tetragonal Ag2HgSiS4 (I-42m) | DFT-r2SCAN (remark: signs depend on the cell's orientation) | lattice-mediated part of the Pockels coefficient r63 3.98 pm/V | lattice-mediated part of the Pockels coefficient r41 3.54 pm/V